{"formula": "Ru2P2SeS", "sg": "P21", "xc": "r2SCAN", "energy relative to the P-1 ordering with 36% unlike pairs [meV per atom]": 2.995}